DFT results

## gaseous BCl3, name: boron trichloride
ωB97M-V//ωB97X-D3(BJ) results
proportion of B 2p character in the extra electron's orbital in the optimised anion structure: 38 %
proportion of Cl 3p character in the extra electron's orbital in the optimised anion structure: 27 %
proportion of B 2s character in the extra electron's orbital in the optimised anion structure: 19 %
residual weight of the relaxed anion's extra-electron orbital after projecting out the occupied free-atom shells: 16 %
root-mean-square radius of the excess electron's orbital at the optimized anion geometry: 1.9 angstrom